{"compound": "amorphous form of In2O3", "system": "H atom (of a hydroxyl; nearest O at 0.989 and 1.73 Å; its O has In at 2.15 Å (which has 5 O), In at 2.17 Å (5 O), In at 2.52 Å (6 O)) at an O vacancy holding two H (charge +2; as one H on metal and a hydroxyl; the missing O was bonded to 4 In; nearest metals In at 2.0 Å, In at 2.3 Å, In at 2.4 Å, In at 2.9 Å and In at 4.0 Å)", "method": "HSE06 on r2SCAN geometries", "remark": "such values missed their lab check, which had only other elements; a learned potential made the glass", "quadrupole coupling C_Q of ²H [MHz]": 0.222, "field-gradient asymmetry η": 0.09}
{"compound": "In-Ga-Zn oxide (amorphous, 2:1:3 metal atomic ratio)", "system": "H atom (neighbours In at 1.89 Å (which has 4 O), In at 2.09 Å (5 O); nearest O at 2.65 and 2.69 Å) at an O vacancy holding two H (charge +2; as one H on metal and a hydroxyl; the missing O was bonded to 4 In; nearest metals In at 2.2 Å, In at 2.2 Å, In at 2.5 Å, Zn at 3.0 Å and In at 3.1 Å)", "method": "HSE06 on r2SCAN geometries", "remark": "such values missed their lab check, which had only other elements; a learned potential made the glass; includes a lasting rearrangement of the glass", "quadrupole coupling C_Q of ²H [MHz]": 0.053, "field-gradient asymmetry η": 0.08}
{"compound": "cubic ordered In0.25Al0.75P", "space_group": "#215", "system": "Bi_P defect, atomically ordered alloy", "method": "HSE06", "emission width at 300 K (electron capture at charge +1) [eV]": 0.30}
{"compound": "In-Ga-Zn oxide (amorphous, 1:3:2 metal atomic ratio)", "system": "O atom (bonded to 1 In, 1 Ga and 1 Zn; 3.42 Å from the defect) at interstitial H (charge +1; as a hydroxyl; nearest metals Ga at 2.4 Å, In at 2.6 Å, Ga at 2.7 Å, Zn at 2.9 Å and Ga at 3.2 Å)", "method": "LAK on r2SCAN geometries", "remark": "such values missed their lab check; a learned potential made the glass", "quadrupole coupling C_Q of ¹⁷O [MHz]": 4.98}
{"compound": "anatase TiO2", "space_group": "#141", "system": "Co_Ti defect, spin-polarized, total moment 1 μB at charge state 0 and 2 μB at charge state -1, not the lowest-energy structure but a metastable one at charge state -1", "method": "r²SCAN", "remark": "the same atoms are lower as another defect; a lower electronic state was found; this method missed its lab check", "transition level above valence band (0/-1) [eV]": 1.37, "transition level below conduction band (0/-1) [eV]": 1.16}
{"compound": "C", "space_group": "Fd-3m", "system": "interstitial C at the Frank partial of interstitial type, Burgers vector 1/3⟨111⟩, line along ⟨110⟩, fault plane (111), core structure: 5/7 ring, with every atom fourfold, one defect per 10.1 Å of line", "method": "HSE06 on r2SCAN geometries", "remark": "not checked against measurements", "transition level above the bulk valence band (+1/0, in the bulk) [eV]": 1.13, "transition level above the bulk valence band (0/-1, in the bulk) [eV]": 4.22}
{"compound": "(001)-oriented polar orthorhombic ZrO2 (space group Pca2_1) between short-circuited (110)-oriented molybdenum electrodes", "system": "8 cation planes thick, bcc Mo strained to fit the film, abrupt single-domain model, polarization counted from cubic fluorite, with 1/2 O added for each outermost cation at its top interface, polarized away from the top interface", "method": "r2SCAN+rVV10", "remark": "not checked against measurements", "out-of-plane electric field in the film (negative if it opposes the polarization) [MV/cm]": 1.1}
{"compound": "cubic CoSi2", "space_group": "#225", "system": "He bound to the Co vacancy, He with 8 Si and 5 Co neighbors, including vacancy formation, chemical potentials from gaseous He and pure Co", "method": "r²SCAN", "remark": "not checked against measurements; a site further from the vacancy may bind it more", "solution energy (without zero-point energy) [eV]": 4.18, "solution energy (with zero-point energy) [eV]": 4.31}
{"compound": "amorphous In-Zn oxide (In:Zn = 1:3)", "system": "O atom (neighbours Zn at 2.05 Å (which has 5 O), In at 2.13 Å (6 O), In at 2.14 Å (6 O), In at 2.28 Å (6 O); 2.55 Å from the defect) at an O vacancy holding one H (charge -1; as H on metal; the missing O was bonded to 1 In and 3 Zn; nearest metals Zn at 1.3 Å, In at 2.0 Å, Zn at 2.1 Å, Zn at 2.3 Å and Zn at 3.1 Å)", "method": "HSE06 ΔSCF on r2SCAN geometries", "remark": "not checked against measurements; a learned potential made the glass; it may ionize in a larger cell; metals trap two of the electrons, and in HSE06 such forms are almost never as stable as charge +1; without the cell's charged background, about 0.2 eV higher per unit of positive charge", "core-level O 1s binding-energy shift (relative to its element's mean in the defect-free film) [eV]": -0.57}
{"compound": "α-Al2O3", "space_group": "R-3c", "system": "interstitial Rh, charge 0, spin 1/2, about C1 symmetry, nucleus: O with 4 Al at 1.89 to 2.01 Å and 1 Rh at 2.41 Å, 2.41 Å from the atom with the most spin", "method": "r2SCAN on HSE06 geometries", "net spin on the atom (in its Voronoi cell) [electrons]": 0.050}
{"compound": "pristine (110) face of NiAl", "system": "ordered monolayer of the thiol C12H23F3S (R-SH → RS* + ½ H2, R = 12,12,12-trifluorododecyl), molecular coverage 3.46 nm⁻², 2 per periodic cell", "method": "BEEF-vdW on rev-vdW-DF2 geometries", "remark": "this kind of calculation missed its lab check; such changes were mostly too negative", "change in work function on coating [eV]": 0.44}
{"compound": "alpha-Ge", "system": "Hg_Ge defect, at the measured lattice, charge 0, spin 1, about C3v symmetry, nucleus: Ge with 4 Ge at 2.44 to 2.45 Å, 6.24 Å from the atom with the most spin, mean of 3 alike", "method": "r2SCAN on HSE06 geometries", "remark": "the ground state is unsure; probably depends on the cell's size; sensitive to the k-mesh; the isotropic part lacks core polarization", "isotropic ⁷³Ge hyperfine coupling a [MHz]": -1.79, "axial ⁷³Ge hyperfine coupling b (A∥ = a + 2b) [MHz]": -0.68}